Computed values

1. TiFe2Ga (Fm-3m), +1.5% biaxial strain in the (001) plane: AM05 (remark: doubtful: the cells may differ in a second way, such as a distortion that only some of them made, so their differences needn't come from the stated change) DOS within ~0.2 eV of E_F 0.955 states/eV per atom
2. Au7Co (Fm-3m), on the lattice of Ir7Co: HSE03 DOS within ~0.2 eV of E_F 0.265 states/eV per atom, electron spin polarization in an energy window around E_F -6.76 %, maximum site-projected spin moment 2.013 Bohr magnetons
3. TiBiO3 (No. 221): DFT-PBEsol DOS within ~0.2 eV of E_F 0.451 states/eV per atom
4. ordered Hf0.2Zr0.8N (No. 139), -1.2% isotropic strain within the (001) plane: DFT-PBEsol DOS within ~0.2 eV of E_F 0.311 states/eV per atom, energy relative to the unstrained structure 7.197 meV/atom, mean in-plane stress (negative in compression) -8.562 GPa
5. NbWGe2Si2 (C2/m), at 2.5 GPa: DFT-PBEsol DOS within ~0.2 eV of E_F 0.256 states/eV per atom
6. Ag2Te2Se (No. 12), -1.5% isotropic strain within the (001) plane: DFT-PBEsol DOS within ~0.2 eV of E_F 0.508 states/eV per atom, mean in-plane stress (negative in compression) -0.617 GPa
7. CaAgAl4Ge2 (R-3m): DFT-PBEsol DOS within ~0.2 eV of E_F 0.172 states/eV per atom
8. Re3S4Se2 (No. 156): vdW-DF2 DOS within ~0.2 eV of E_F 0.960 states/eV per atom
9. TiSnTaSe6 (No. 156): DFT (LDA) DOS within ~0.2 eV of E_F 0.356 states/eV per atom
10. Pd6AuPt (No. 123): r2SCAN+SOC DOS within ~0.2 eV of E_F 1.610 states/eV per atom
11. Ta4Ru5 (No. 139): DFT-r2SCAN DOS within ~0.2 eV of E_F 0.799 states/eV per atom
12. TaWMo4CuIr (No. 25): DFT-HSE06 DOS within ~0.2 eV of E_F 0.708 states/eV per atom